DFT results

CdCr<sub>2</sub>GeO<sub>6</sub> [#146] / PBEsol / mean electron effective mass 1.39 electron masses
brookite titania / PBEsol / mean electron effective mass 1.45 electron masses [experiment: TiO2 (anatase, I41/amd): electron mass 1 m_e (approximate)]